EV93 run on Mg7HgO8 (Cmmm) finished: electron effective mass = 0.35 m0